Relaxed structures from a DFT study of these cases:
- an O vacancy with added 2 H near the interface of orthorhombic Hf0.5Zr0.5O2(100) on amorphous SiO2
- an O vacancy near the interface of orthorhombic Hf0.5Zr0.5O2(100) on amorphous SiO2

They can include metastable forms and reference structures, such as a clean host or a free molecule. Learned potentials proposed many of the starting structures, and made any amorphous part.

A periodic cell (H2Hf25O173Si37Zr25, charge +3, net moment 1 μB), relaxed in HSE06:
262
Lattice="11.3069 0 0 0.0483 11.343 0 0 0 25.8547" pbc="T T T"
O 8.62 5.921 -0.002
O 9.675 8.015 0.011
O 11.207 10.3 0.038
O 6.78 1.055 0.148
O 2.845 6.045 0.214
O 4.931 7.737 0.206
O 9.323 1.902 0.268
O 7.255 8.853 0.275
O 0.283 6.761 0.353
O 2.462 10.964 0.36
O 4.913 4.162 0.656
Zr 2.456 1.861 0.918
Zr 9.106 4.121 0.911
Hf 1.045 4.939 0.859
Hf 3.558 9.347 1.041
Zr 11.325 8.619 1.152
Hf 5.979 2.703 1.327
Zr 4.643 5.988 1.253
Zr 6.857 10.698 1.276
Hf 10.499 0.62 1.406
Hf 8.258 7.428 1.414
O 4.27 1.566 1.771
O 10.896 3.726 1.828
O 8.815 10.749 1.759
O 1.877 8.468 1.907
O 6.565 6.233 1.979
O 7.69 3.379 2.43
O 2.027 3.474 2.43
O 0.955 1.123 2.456
O 9.969 7.949 2.546
O 5.384 10.117 2.455
O 8.923 5.652 2.591
O 4.21 7.963 2.641
O 6.513 1.056 2.738
O 11.068 10.255 2.668
O 3.494 5.615 2.819
O 0.823 6.114 2.956
O 7.536 8.677 3.011
O 3.041 10.732 3.025
O 9.807 1.637 3.095
O 5.338 3.738 3.252
Zr 4.601 0.513 3.601
Zr 0.253 2.854 3.596
Zr 2.47 7.368 3.594
Zr 7.175 5.189 3.675
Zr 9.308 9.736 3.691
Hf 7.995 1.82 4.015
H 5.678 3.223 3.994
Hf 10.407 6.296 3.975
Hf 5.689 8.609 3.991
Hf 1.276 10.901 3.971
Hf 3.317 4.072 4.071
O 3.477 1.978 4.47
O 10.345 4.247 4.511
O 1.282 8.8 4.502
O 8.124 11.128 4.544
O 5.958 6.554 4.665
O 0.515 1.292 5.027
O 9.619 8.11 5.015
O 7.304 3.595 5.056
O 5.1 10.356 5.059
O 2.725 5.847 5.183
O 8.53 5.839 5.214
O 3.958 8.087 5.223
O 6.186 1.349 5.319
O 1.649 3.562 5.252
O 10.741 10.385 5.26
O 4.657 4.264 5.735
O 0.177 6.543 5.726
O 6.997 8.853 5.746
O 2.488 11.088 5.719
O 9.179 2.045 5.762
Zr 2.316 1.792 6.297
Zr 9.105 4.077 6.309
Zr 4.484 6.348 6.259
Zr 0.129 8.645 6.256
Zr 6.862 10.952 6.292
Hf 8.259 7.467 6.459
Hf 10.393 0.64 6.598
Hf 3.681 9.695 6.615
Hf 5.854 2.903 6.714
Hf 1.338 5.146 6.698
O 1.959 8.57 7.122
O 4.137 1.754 7.215
O 10.894 4.053 7.209
O 8.682 10.807 7.188
O 0.835 1.154 7.592
O 9.904 7.997 7.61
O 7.643 3.451 7.744
O 3.132 5.66 7.72
O 5.462 10.23 7.709
O 8.589 5.814 7.826
O 4.3 7.957 7.805
O 11.085 10.251 7.814
O 1.957 3.412 7.947
O 6.536 1.179 7.97
O 0.74 6.303 8.344
O 9.786 1.743 8.411
O 5.232 3.956 8.437
O 7.506 8.426 8.352
O 3.109 10.815 8.368
Zr 2.489 7.443 8.877
Zr 9.346 9.829 8.895
Zr 4.766 0.678 8.998
Zr 0.171 2.885 8.976
Zr 6.906 5.155 9.009
H 7.841 7.867 9.066
Hf 10.192 6.409 9.18
Hf 1.272 10.841 9.169
Hf 5.563 8.766 9.34
Hf 7.962 1.917 9.375
Hf 3.39 4.047 9.378
O 5.719 6.632 9.593
O 1.198 8.781 9.632
O 10.275 4.373 9.81
O 3.542 1.988 10.021
O 8.326 11.277 9.965
O 0.661 1.237 10.101
O 9.551 8.181 10.169
O 2.708 5.846 10.259
O 5.087 10.511 10.319
O 7.309 3.699 10.434
O 8.403 5.988 10.414
O 10.743 10.405 10.365
O 3.876 8.208 10.473
O 6.214 1.448 10.619
O 1.599 3.564 10.627
O 6.992 8.96 10.869
O 4.687 4.354 11.025
O 11.282 6.576 10.997
O 9.177 2.224 11.145
O 2.237 10.857 11.117
Zr 4.423 6.423 11.444
Zr 2.17 1.559 11.546
Zr 9.037 4.298 11.535
Zr 0.149 8.676 11.458
Hf 9.988 0.419 11.699
Zr 6.723 10.962 11.715
Hf 1.215 5.293 11.865
Hf 8.223 7.585 11.853
Hf 5.89 3.058 12.135
O 6.352 6.439 12.117
O 1.846 8.261 12.247
Hf 3.345 9.58 12.387
O 10.86 4.008 12.515
O 0.265 1.501 12.599
O 8.444 11.128 12.59
O 3.007 5.832 12.829
O 9.884 8.21 12.855
O 10.962 10.334 12.944
O 3.459 0.904 12.962
O 8.746 5.841 12.994
O 6.067 1.279 13.124
O 4.588 7.802 13.131
O 5.203 10.392 13.138
O 7.425 3.856 13.222
O 1.884 3.277 13.263
Si 0.27 2.882 13.425
O 4.488 3.397 13.537
Si 6.075 7.298 13.542
O 7.257 8.35 13.481
Si 4.798 0.511 13.817
O 0.804 5.872 13.764
Si 10.326 9.282 14.031
Si 7.777 5.201 14.163
O 2.674 9.873 14.202
Si 2.278 6.132 14.333
Si 3.144 3.503 14.397
O 6.446 6.083 14.578
O 0.304 8.695 14.786
O 11.029 2.678 14.868
O 9.19 9.589 15.126
O 2.887 4.888 15.165
O 2.543 7.452 15.189
Si 1.851 8.922 15.212
O 4.765 0.694 15.424
O 2.848 2.336 15.467
O 8.64 5.022 15.496
O 0.335 0.288 15.992
Si 11.034 1.762 16.209
Si 4.085 1.842 16.39
O 9.495 7.36 16.448
O 5.013 3.178 16.538
O 9.473 1.586 16.564
Si 9.185 8.944 16.64
Si 9.377 5.78 16.749
O 1.749 9.537 16.71
O 10.763 5 17.04
Si 0.521 10.493 17.165
O 0.51 2.632 17.317
O 7.454 3.072 17.289
O 7.763 9.146 17.429
O 10.427 9.682 17.388
Si 8.653 2.163 17.828
Si 6.011 3.595 17.751
O 3.654 1.393 17.882
Si 11.034 3.805 18.12
O 8.607 5.584 18.133
O 6.078 5.164 18.161
O 0.844 11.307 18.52
O 8.049 0.918 18.638
O 9.683 3.084 18.681
Si 7.049 8.922 18.903
O 5.537 2.752 19.04
Si 7.31 5.821 19.029
O 5.434 9.06 19.184
Si 4.238 1.85 19.344
O 0.595 4.328 19.348
O 7.283 7.391 19.314
O 1.206 6.9 19.696
O 7.757 9.971 19.906
Si 8.416 0.073 19.958
Si 0.277 10.942 19.988
O 4.704 0.547 20.146
O 0.5 9.368 20.123
O 10.036 11.261 20.094
O 3.273 2.665 20.376
Si 1.111 5.432 20.369
O 3.042 8.718 20.379
O 7.446 5.08 20.452
Si 1.513 8.228 20.571
Si 4.643 8.793 20.593
O 2.589 5.101 20.897
O 0.964 0.44 21.138
O 7.951 0.938 21.217
O 5.048 4.39 21.19
Si 3.542 3.922 21.389
O 5.13 7.448 21.365
Si 4.677 0.161 21.717
Si 6.543 4.632 21.706
O 0.168 5.509 21.694
O 5.003 9.928 21.698
O 1.094 7.92 22.116
O 7.152 3.269 22.302
O 3.257 0.455 22.378
Si 7.215 1.67 22.406
Si 1.683 0.652 22.54
O 5.751 1.015 22.57
Si 0.439 6.622 22.834
O 6.441 5.777 22.86
Si 5.428 7.041 22.895
O 3.35 3.689 22.996
O 1.382 2.115 23.171
O 4.066 6.724 23.714
O 10.383 6.798 23.69
O 6.162 8.244 23.74
O 1.238 10.918 23.667
O 8.108 1.402 23.75
O 1.569 6.22 23.922
Si 2.51 2.855 24.088
Si 2.784 6.973 24.687
O 3.348 1.794 24.972
Si 7.96 1.899 25.239
O 2.6 8.494 25.217
Si 5.896 8.737 25.225
Si 1.154 11.125 25.239
Si 10.156 6.464 25.261
O 1.87 3.593 25.454
O 10.636 4.795 25.484
O 7.436 3.388 25.636
O 5.236 10.156 25.656
O 0.618 1.247 25.786

A periodic cell (H2Hf25O173Si37Zr25, charge +2), relaxed in HSE06:
262
Lattice="11.3069 0 0 0.0483 11.343 0 0 0 25.8547" pbc="T T T"
O 9.69 7.995 0.023
O 11.205 10.273 0.055
O 6.753 1.077 0.182
O 2.88 6.012 0.173
O 4.965 7.655 0.224
O 9.318 1.899 0.29
O 0.335 6.78 0.331
O 7.274 8.85 0.27
O 4.909 4.144 0.43
O 2.462 10.927 0.37
Zr 2.438 1.839 0.936
Zr 9.125 4.126 0.945
Hf 1.091 4.965 0.907
Hf 3.57 9.286 1.008
Zr 11.297 8.604 1.186
Zr 4.654 5.86 1.288
Zr 6.843 10.7 1.269
Hf 10.477 0.615 1.427
Hf 5.933 2.788 1.367
Hf 8.239 7.408 1.415
O 4.257 1.627 1.8
O 10.921 3.725 1.848
O 8.802 10.754 1.764
O 6.582 6.24 1.925
O 1.868 8.478 1.887
O 7.704 3.348 2.445
O 2.037 3.425 2.443
O 5.345 10.115 2.42
O 0.941 1.111 2.465
O 8.896 5.626 2.604
O 4.182 7.938 2.645
O 9.922 7.947 2.571
O 3.252 5.612 2.691
O 11.05 10.245 2.688
O 6.498 1.041 2.754
O 0.729 6.168 2.95
O 5.316 4.042 3.03
O 7.508 8.701 2.986
O 9.808 1.639 3.111
O 3.03 10.77 3.055
Zr 4.607 0.524 3.607
Zr 0.278 2.858 3.6
Zr 7.072 5.121 3.649
Zr 2.427 7.362 3.572
Zr 9.286 9.726 3.704
Hf 7.967 1.825 4.015
Hf 3.442 4.074 4.002
Hf 10.331 6.316 4.005
Hf 5.665 8.619 3.953
Hf 1.269 10.904 3.977
O 3.532 2.005 4.489
O 10.36 4.263 4.526
O 1.266 8.811 4.511
O 8.123 11.117 4.547
O 5.868 6.557 4.576
O 0.539 1.302 5.037
O 5.094 10.358 5.043
O 7.322 3.572 5.07
O 2.769 5.845 5.137
O 9.596 8.121 5.068
O 1.7 3.576 5.239
O 8.471 5.849 5.238
O 3.932 8.117 5.227
O 10.738 10.395 5.271
O 6.215 1.308 5.354
O 4.718 4.303 5.713
O 0.196 6.546 5.729
O 6.976 8.83 5.687
O 2.496 11.104 5.732
O 9.203 2.044 5.758
Zr 4.499 6.372 6.182
Zr 2.317 1.822 6.282
Zr 9.147 4.086 6.259
Zr 0.12 8.651 6.258
Zr 6.884 10.904 6.282
Hf 10.392 0.641 6.607
Hf 8.207 7.484 6.554
Hf 3.673 9.712 6.604
Hf 5.865 2.891 6.653
Hf 1.368 5.148 6.671
H 6.434 6.239 7.124
O 1.979 8.568 7.135
O 4.143 1.795 7.215
O 10.949 4.026 7.193
O 8.696 10.854 7.191
O 0.845 1.154 7.603
O 9.928 7.971 7.637
O 7.653 3.454 7.716
O 3.171 5.679 7.707
O 5.427 10.268 7.678
O 8.722 5.74 7.817
O 4.373 7.93 7.832
O 11.063 10.229 7.821
O 1.994 3.419 7.949
O 6.53 1.196 7.997
O 7.534 8.561 8.299
O 9.797 1.765 8.424
O 5.283 4.034 8.41
O 0.777 6.297 8.353
O 3.097 10.831 8.381
H 5.082 6.593 8.791
Zr 7.081 5.073 8.937
Zr 2.504 7.466 8.875
Zr 9.254 9.742 8.88
Zr 4.753 0.692 8.973
Zr 0.195 2.893 8.96
Hf 10.227 6.426 9.18
Hf 1.24 10.845 9.153
Hf 5.735 8.85 9.288
Hf 7.976 1.878 9.368
Hf 3.433 4.053 9.362
O 5.698 6.572 9.541
O 1.222 8.785 9.643
O 10.304 4.368 9.818
O 3.565 2.008 10.021
O 8.313 11.271 9.973
O 0.661 1.236 10.113
O 9.626 8.159 10.217
O 2.741 5.852 10.26
O 5.174 10.534 10.274
O 7.351 3.686 10.401
O 8.41 5.972 10.387
O 10.733 10.387 10.363
O 3.969 8.203 10.476
O 1.621 3.566 10.634
O 6.226 1.475 10.661
O 7.048 8.995 10.893
O 4.696 4.359 11.046
O 11.314 6.555 11.012
O 2.266 10.861 11.119
O 9.194 2.214 11.155
Zr 2.185 1.562 11.537
Zr 9.072 4.277 11.518
Zr 4.381 6.428 11.5
Zr 0.154 8.675 11.453
Hf 10.021 0.413 11.689
Zr 6.755 10.994 11.725
Hf 8.253 7.586 11.812
Hf 1.226 5.275 11.876
O 6.35 6.49 12.048
Hf 5.89 3.053 12.14
O 1.879 8.226 12.223
Hf 3.354 9.556 12.352
O 10.875 3.994 12.526
O 0.29 1.488 12.612
O 8.478 11.143 12.601
O 3.006 5.814 12.866
O 9.902 8.197 12.863
O 10.989 10.321 12.942
O 3.474 0.949 12.967
O 8.756 5.833 12.961
O 5.195 10.398 13.109
O 6.082 1.281 13.161
O 7.442 3.846 13.203
O 4.598 7.789 13.172
O 1.891 3.276 13.286
Si 0.282 2.867 13.437
Si 6.105 7.306 13.512
O 7.294 8.343 13.473
O 4.503 3.41 13.564
Si 4.798 0.507 13.814
O 0.8 5.859 13.785
Si 10.341 9.276 14.027
Si 7.798 5.192 14.131
O 2.687 9.858 14.18
Si 3.154 3.497 14.414
Si 2.266 6.118 14.365
O 6.459 6.065 14.523
O 0.317 8.693 14.792
O 11.01 2.662 14.871
O 9.21 9.595 15.125
O 2.881 4.876 15.196
O 2.543 7.444 15.207
Si 1.868 8.923 15.203
O 4.753 0.66 15.429
O 2.855 2.325 15.482
O 8.655 5.022 15.471
O 0.344 0.286 15.989
Si 11.035 1.755 16.216
Si 4.09 1.815 16.395
O 9.506 7.358 16.442
O 5.034 3.141 16.535
O 9.484 1.563 16.605
Si 9.204 8.944 16.634
Si 9.386 5.776 16.728
O 1.772 9.548 16.701
O 10.772 5 17.032
Si 0.538 10.492 17.163
O 0.519 2.634 17.311
O 7.47 3.057 17.312
O 7.781 9.149 17.422
O 10.448 9.674 17.387
Si 6.017 3.574 17.752
O 3.661 1.378 17.892
Si 8.671 2.158 17.865
Si 11.053 3.812 18.116
O 6.074 5.149 18.137
O 8.604 5.57 18.103
O 0.855 11.318 18.514
O 8.064 0.933 18.703
O 9.707 3.095 18.695
Si 7.069 8.914 18.895
O 5.537 2.744 19.046
Si 7.308 5.805 19.001
O 5.459 9.068 19.189
O 0.627 4.338 19.331
O 7.288 7.375 19.283
Si 4.24 1.838 19.357
O 1.261 6.894 19.693
O 7.798 9.942 19.904
Si 8.443 0.048 19.994
Si 0.308 10.935 19.987
O 0.549 9.362 20.084
O 10.066 11.241 20.102
O 4.707 0.534 20.157
O 3.278 2.65 20.391
O 7.444 5.054 20.416
Si 1.141 5.43 20.369
O 3.081 8.71 20.407
Si 1.547 8.224 20.573
Si 4.684 8.791 20.608
O 2.609 5.083 20.91
O 0.991 0.42 21.146
O 5.062 4.356 21.216
O 7.98 0.855 21.288
Si 3.551 3.9 21.418
O 5.193 7.444 21.356
Si 4.686 0.154 21.732
Si 6.569 4.604 21.691
O 0.178 5.518 21.675
O 5.046 9.927 21.709
O 1.085 7.93 22.105
O 7.205 3.242 22.257
O 3.263 0.423 22.393
Si 7.233 1.649 22.435
Si 1.69 0.635 22.564
O 5.749 1.033 22.573
O 6.497 5.755 22.834
Si 0.455 6.619 22.831
Si 5.476 7.012 22.888
O 3.347 3.666 23.018
O 1.381 2.104 23.174
O 4.104 6.68 23.667
O 10.407 6.78 23.697
O 1.233 10.904 23.683
O 8.091 1.409 23.796
O 6.196 8.203 23.752
O 1.609 6.208 23.879
Si 2.501 2.84 24.117
Si 2.835 6.932 24.659
O 3.317 1.75 24.978
O 2.673 8.461 25.171
Si 5.909 8.675 25.244
Si 7.94 1.914 25.288
Si 10.19 6.453 25.276
Si 1.15 11.1 25.261
O 1.868 3.574 25.484
O 10.678 4.801 25.525
O 5.234 10.099 25.64
O 7.452 3.412 25.668
O 0.606 1.221 25.798
O 8.649 5.908 25.851

A periodic cell (H2Hf25O173Si37Zr25, charge +2), relaxed in HSE06:
262
Lattice="11.3069 0 0 0.0483 11.343 0 0 0 25.8547" pbc="T T T"
O 9.672 7.993 0.01
O 11.184 10.274 0.043
O 6.734 1.079 0.18
O 2.867 6.014 0.16
O 4.95 7.658 0.215
O 9.299 1.902 0.285
O 0.32 6.78 0.321
O 7.258 8.853 0.264
O 4.894 4.145 0.432
O 2.44 10.926 0.363
Zr 2.415 1.839 0.936
Zr 9.106 4.125 0.936
Hf 1.077 4.967 0.903
Hf 3.55 9.289 1.001
Zr 11.28 8.605 1.173
Zr 4.634 5.866 1.281
Zr 6.821 10.699 1.263
Hf 10.456 0.617 1.419
Hf 5.913 2.786 1.365
Hf 8.22 7.406 1.402
O 4.237 1.625 1.794
O 10.903 3.724 1.839
O 8.78 10.756 1.755
O 6.56 6.243 1.922
O 1.85 8.473 1.876
O 7.682 3.345 2.439
O 2.019 3.421 2.444
O 5.32 10.107 2.406
O 0.917 1.11 2.455
O 8.873 5.622 2.593
O 4.162 7.929 2.635
O 9.902 7.945 2.555
O 3.228 5.604 2.678
O 11.028 10.243 2.674
O 6.472 1.037 2.758
O 0.709 6.163 2.94
O 5.296 4.037 3.037
O 7.488 8.701 2.975
O 3.006 10.769 3.035
O 9.783 1.639 3.106
Zr 4.58 0.517 3.596
Zr 0.252 2.861 3.595
Zr 7.046 5.12 3.646
Zr 2.412 7.356 3.567
Zr 9.261 9.727 3.687
Hf 5.645 8.606 3.943
Hf 7.943 1.824 4.015
Hf 3.428 4.077 4.003
Hf 10.307 6.31 3.986
Hf 1.245 10.901 3.961
O 3.517 2.003 4.484
O 10.34 4.266 4.524
O 1.25 8.812 4.495
O 8.102 11.116 4.539
O 5.84 6.545 4.577
O 0.512 1.298 5.023
O 9.579 8.123 5.048
O 5.075 10.351 5.022
O 7.296 3.572 5.067
O 2.757 5.84 5.125
O 1.678 3.567 5.224
O 8.45 5.849 5.229
O 3.915 8.104 5.217
O 10.716 10.397 5.259
O 6.205 1.31 5.383
O 4.699 4.299 5.749
O 0.172 6.557 5.71
O 6.958 8.823 5.674
O 2.475 11.1 5.713
O 9.175 2.046 5.757
Zr 4.486 6.37 6.216
Zr 0.103 8.659 6.244
Zr 2.296 1.801 6.259
Zr 9.093 4.087 6.268
Zr 6.859 10.889 6.276
Hf 8.209 7.489 6.533
Hf 10.359 0.635 6.592
Hf 1.315 5.148 6.623
Hf 3.657 9.693 6.585
Hf 5.846 2.886 6.684
H 6.432 6.247 7.109
O 1.947 8.56 7.12
O 4.109 1.81 7.219
O 10.903 4.029 7.183
O 8.67 10.846 7.182
O 0.807 1.146 7.59
O 9.929 7.975 7.623
O 5.407 10.244 7.647
O 7.609 3.481 7.728
O 3.112 5.642 7.669
O 8.707 5.77 7.813
O 4.315 7.943 7.803
O 11.037 10.232 7.816
O 1.924 3.398 7.903
O 6.487 1.203 8.043
O 0.773 6.281 8.34
O 7.537 8.544 8.282
O 9.747 1.771 8.427
O 3.072 10.827 8.355
O 5.247 4.027 8.508
Zr 0.126 2.876 8.944
Zr 7.034 5.223 8.947
Zr 2.508 7.445 8.851
Zr 9.233 9.752 8.881
Zr 4.713 0.635 8.971
Hf 1.217 10.848 9.134
Hf 3.302 4.038 9.234
Hf 10.227 6.435 9.165
Hf 5.732 8.724 9.248
Hf 7.922 1.918 9.392
O 5.746 6.6 9.626
O 1.239 8.788 9.632
O 10.297 4.369 9.809
O 3.527 1.988 9.961
O 8.307 11.284 9.965
O 0.64 1.237 10.109
O 2.803 5.819 10.233
O 9.633 8.164 10.208
O 5.198 10.478 10.239
H 5.367 4.057 10.307
O 7.306 3.737 10.429
O 8.45 5.982 10.399
O 10.732 10.39 10.354
O 3.933 8.219 10.485
O 1.627 3.573 10.595
O 6.24 1.457 10.765
O 7.058 8.962 10.89
O 0.038 6.562 10.981
O 4.759 4.219 11.055
O 2.285 10.875 11.106
O 9.172 2.23 11.165
Zr 4.477 6.486 11.419
Zr 0.155 8.674 11.432
Zr 2.205 1.569 11.512
Zr 9.081 4.289 11.512
Hf 10.03 0.424 11.677
Zr 6.767 10.926 11.712
Hf 1.269 5.292 11.844
Hf 8.266 7.576 11.818
O 6.394 6.4 12.118
O 1.869 8.228 12.227
Hf 6.004 2.938 12.337
Hf 3.356 9.539 12.298
O 10.91 4.013 12.501
O 0.31 1.505 12.601
O 8.49 11.127 12.579
O 3.076 5.81 12.8
O 3.543 1.019 12.935
O 9.916 8.199 12.856
O 10.995 10.332 12.928
O 8.791 5.828 12.977
O 4.644 7.775 13.131
O 5.173 10.383 13.084
O 6.15 1.211 13.312
O 1.931 3.293 13.261
O 7.537 3.81 13.304
Si 0.314 2.89 13.416
Si 6.133 7.265 13.538
O 7.3 8.33 13.475
O 4.558 3.436 13.597
O 0.866 5.882 13.742
Si 4.787 0.463 13.84
Si 10.36 9.282 14.015
O 2.703 9.895 14.136
Si 7.867 5.198 14.178
Si 2.34 6.151 14.3
Si 3.177 3.519 14.407
O 6.522 6.062 14.586
O 0.342 8.706 14.776
O 11.057 2.697 14.86
O 2.598 7.48 15.145
O 9.228 9.588 15.118
O 2.932 4.915 15.161
Si 1.897 8.95 15.163
O 4.688 0.615 15.452
O 2.862 2.358 15.477
O 8.74 5.036 15.503
O 0.376 0.311 15.972
Si 11.068 1.78 16.198
Si 4.076 1.812 16.402
O 5.06 3.11 16.533
O 9.55 7.375 16.479
O 9.515 1.59 16.581
Si 9.231 8.961 16.636
O 1.803 9.57 16.666
Si 9.44 5.796 16.771
O 10.829 5.031 17.085
Si 0.571 10.512 17.141
O 0.551 2.646 17.304
O 7.492 3.053 17.32
O 7.806 9.165 17.422
O 10.476 9.705 17.371
Si 6.034 3.557 17.755
O 3.632 1.401 17.899
Si 8.704 2.16 17.856
Si 11.092 3.809 18.134
O 6.094 5.135 18.136
O 8.631 5.568 18.124
O 0.883 11.328 18.5
O 8.106 0.924 18.684
O 9.738 3.091 18.693
Si 7.084 8.92 18.89
O 5.54 2.732 19.047
Si 7.321 5.804 19.002
O 5.473 9.074 19.183
O 7.294 7.378 19.265
Si 4.23 1.845 19.362
O 0.669 4.302 19.36
O 1.271 6.88 19.687
O 7.812 9.946 19.903
Si 8.469 0.048 19.987
Si 0.334 10.932 19.971
O 4.681 0.528 20.148
O 0.573 9.357 20.052
O 10.091 11.232 20.101
O 3.28 2.662 20.402
O 7.45 5.066 20.424
Si 1.157 5.423 20.381
O 3.093 8.696 20.401
Si 1.556 8.216 20.56
Si 4.695 8.788 20.6
O 2.624 5.098 20.939
O 1.019 0.412 21.133
O 5.074 4.351 21.222
O 8.003 0.869 21.273
O 5.208 7.441 21.348
Si 3.561 3.906 21.433
Si 4.686 0.152 21.725
Si 6.579 4.607 21.698
O 0.176 5.516 21.671
O 5.052 9.925 21.701
O 1.074 7.934 22.089
O 7.222 3.246 22.258
O 3.273 0.417 22.408
Si 7.243 1.651 22.422
O 5.758 1.038 22.544
Si 1.698 0.634 22.559
O 6.497 5.757 22.842
Si 0.445 6.625 22.822
Si 5.475 7.013 22.884
O 3.358 3.667 23.032
O 1.388 2.106 23.162
O 4.096 6.685 23.655
O 10.396 6.78 23.686
O 6.188 8.208 23.746
O 1.221 10.908 23.674
O 8.081 1.399 23.794
O 1.601 6.215 23.867
Si 2.497 2.84 24.12
Si 2.827 6.937 24.648
O 3.306 1.748 24.983
O 2.662 8.465 25.159
Si 5.893 8.679 25.237
Si 7.921 1.913 25.282
Si 10.175 6.451 25.265
Si 1.13 11.103 25.252
O 1.855 3.574 25.482
O 10.662 4.8 25.518
O 5.217 10.103 25.63
O 7.432 3.412 25.66
O 0.587 1.224 25.789
O 8.631 5.906 25.84
